DFT results

LiTa₂Se₄ [P3̄m1, No. 164]; r2SCAN+rVV10, from the Fermi surface; mean plasma frequency: 2.51 eV